Simulation summary

compound	symmetry	system	method	remark	result
Ni substituting for Si at the Σ11 (113)[1-10] symmetric tilt grain boundary in fluorite CoSi2	-	one solute atom per 0.94 nm²	RPBE	not checked against measurements; the fracture surfaces are metastable	Δ(2γ_int) per solute atom in the Rice-Wang model, solute at its most stable site on either fracture surface (negative = embrittling) -0.23 eV
amorphous indium gallium oxide with an atomic In:Ga ratio of 3:1	-	In atom (bonded to 6 O at 2.12 to 2.31 Å), defect-free, quenched sample 1	HSE06 on r2SCAN geometries	such values missed their lab check, which had only other elements; a learned potential made the glass	indium-115 quadrupolar coupling C_Q -104 MHz
non-crystalline In–Ga–Zn oxide with [In]:[Ga]:[Zn] = 2:1:3	-	In atom (neighbours O at 2.10, 2.13, 2.19, 2.20, 2.27 and 2.37 Å; nearest metal In at 3.06 Å; 5.25 Å from the defect) at an O vacancy (charge +1; the missing O was bonded to 2 In and 1 Zn; nearest metals In at 2.1 Å, In at 2.3 Å, Zn at 2.3 Å, In at 3.0 Å and In at 3.2 Å)	LAK on r2SCAN geometries	not checked against measurements; a learned potential made the glass; the isotropic part lacks core polarization; this form is never the stable one in HSE06	a_iso(¹¹⁵In) 81.0 MHz; smallest-magnitude principal value of the ¹¹⁵In hyperfine tensor 77.0 MHz; ¹¹⁵In HFCC (intermediate-magnitude principal component) 77.0 MHz; A_max(¹¹⁵In) (hyperfine principal value of largest magnitude) 88.0 MHz
α-cristobalite SiO2(101) slab with a single-silanol surface coverage of 4.9 per nm²	-	ordered monolayer of the silanetriol C12H12O3Si (O-H* + R-Si(OH)3 → O-Si(OH)2R* + H2O, R = biphenyl-4-yl)	rev-vdW-DF2	this kind of calculation missed its lab check; the silanes aren't cross-linked; at one density or more, includes a rearrangement of the surface	molecular surface concentration (2.45 or 4.9, whichever has the lower energy per molecule) 2.45 molecules/nm²
w-AlN	-	Si replacing Al complexed with a vacant Al site (Si_Al–Vac_Al), in its lowest form at each charge	HSE	not checked against measurements	ΔEf (q = -2, EF = E_VBM) at a hydrostatic volume change ΔV/V0 = -1.5% 28 meV; ΔEf (q = -2, EF = E_VBM) at a hydrostatic volume change ΔV/V0 = +1.5% -43 meV; strain-induced shift in formation energy under -2% in-plane biaxial strain on (001), q = -2, EF = E_VBM 500 meV; strain-induced shift in formation energy under +2% in-plane biaxial strain on (001), q = -2, EF = E_VBM -657 meV; E_form(ε = -1%) − E_form(ε = 0), uniaxial σ ∥ [100], q = -2, EF = EV, lowest-energy orientation 94 meV; E_form(ε = +1%) − E_form(ε = 0), uniaxial σ ∥ [100], q = -2, EF = EV, lowest-energy orientation -136 meV
SiH3(NMe2) adsorbed on bare MgO(100)	-	coverage 0.71 per nm², intact	r2SCAN+rVV10	-	shortest bond from adsorbate N to surface Mg 2.43 angstrom; shortest bond from adsorbate H to surface Mg 2.01 angstrom; shortest bond from adsorbate Si to surface O 1.72 angstrom; largest Δr(Si–H) upon adsorption 0.089 angstrom; largest Δr(Si–N) upon adsorption 0.074 angstrom; largest Δr(C–N) upon adsorption 0.012 angstrom
a-InGaZnO4 at a low density of 4.75 g/cm³	-	O atom (of a hydroxyl; neighbours In at 2.18 Å (which has 5 O), In at 2.26 Å (5 O), In at 2.28 Å (5 O); H at 0.999 Å; 1.0 Å from the defect) at interstitial H (charge +1; as a hydroxyl; nearest metals In at 2.5 Å, In at 2.5 Å, Zn at 2.6 Å, In at 2.7 Å and In at 2.7 Å)	HSE06 on r2SCAN geometries	such values missed their lab check; a learned potential made the glass	oxygen-17 quadrupolar coupling C_Q -4.29 MHz; ηQ 0.49
surface reaction IrCl(CO)2(ads) → IrCl(CO)(ads) + CO(ads) on Ir(111) at an initial CO coverage of 3.9 nm⁻²	-	1.03 nm² cell	RPBE//rev-vdW-DF2	this method puts whole depositions too far uphill	ΔEr (each adsorbed species calculated separately) -0.17 eV
dissociative attachment process e + GeF3Br → Br + GeF3⁻ in the gas phase	-	-	r2SCAN-D4//ωB97X-D3(BJ)	not checked against measurements	thermodynamic threshold (T = 0 K) -0.24 eV
the gas-phase reaction SeMe2 → SeMe + Me	-	-	r2SCAN-D4//PBE0-D3(BJ)	-	bond dissociation enthalpy at 298 K 241.9 kJ/mol
bare (110) face of tungsten	-	full inhibitor layer of diethyl sulfide (bound by Et2S → C2H5S* + C2H5*), 1.48 nm² cell, 2.7 molecules per nm²	rev-vdW-DF2//r2SCAN+rVV10	r2SCAN+rVV10 missed its lab check on layers' densities and losses	layer-averaged reaction energy per molecule -2.94 eV; reaction energy for refilling the vacancy left by the most weakly bound molecule -2.42 eV
hydrogen-passivated Ge(100)-2×1 surface with one hydrogen atom on each dimer atom	-	etch step (*Ge)2(*GeH)GeH + H2O(g) → (*Ge)2(*GeH)Ge(OH) + H2(g) (H2O replacing H), 1.28 nm² cell	transition-state theory on HSE06-D3(BJ)//r2SCAN+rVV10	r2SCAN+rVV10 missed its lab check on barriers	log10(r/s⁻¹) for barrier crossing per vacant site from the gas at 1 Torr and 25 °C -24.9; log10(r/s⁻¹) for barrier crossing per vacant site from the gas at 1 Torr and 250 °C -13.0; log10(r/s⁻¹) for barrier crossing per vacant site from the gas at 1 Torr and 600 °C -6.5; base-10 logarithm of the first-order rate constant in s⁻¹ for reaction of the adsorbed reactant at 25 °C -19.5; base-10 logarithm of the first-order rate constant in s⁻¹ for reaction of the adsorbed reactant at 250 °C -6.3
silicon-rich hydrogenated amorphous silicon nitride (SiN:H) with 13% H (modelled as Si52N56H16)	-	reaction Si-H + HF → Si-F + H2 of one molecule with one Si-H bond, at one 1.49 Å bond picked for a low product, with the attacked Si bonded to 1 H and 3 N, and the leaving H to 1 Si	r2SCAN on r2SCAN+rVV10 geometries	not checked against measurements; the glass is a bond-switching model	initial-state energy (molecule next to the bond) referenced to the free gas and the bare glass -0.06 eV
bare (10-10) surface of wurtzite ZnO	-	reaction Zn(CF3COO)2* + 2 H* (on O) → Zn vacancy holding 2 H + Zn(CF3COO)2(g) at a top Zn atom (originally bonded to 3 O), 1.34 nm² cell	rev-vdW-DF2//r2SCAN+rVV10	not checked against measurements; a state may be metastable	energy to desorb the etch product 3.57 eV
gaseous GaH2(NH2)	-	name: amidodihydridogallium	binary-encounter-Bethe (BEB) theory on Hartree-Fock orbitals with an ωB97M-V threshold	not checked against measurements	peak electron-impact TICS 6.40 Å²; electron energy at the ionization cross section maximum 75 eV
monoclinic HfO2	P21/c	W replacing Hf complexed with a vacant O site (W_Hf–Vac_O), in its lowest form at each charge	r²SCAN	the supercell may bias an open shell's anisotropy; not checked against measurements	∂E^f/∂ε_biax, (001) plane, tensile ε > 0, q = +1, EF = VBM 118 meV/%; first derivative of the defect formation energy with respect to tensile strain, [100] uniaxial stress, q = +1, Fermi level pinned at the top of the valence band 59 meV/%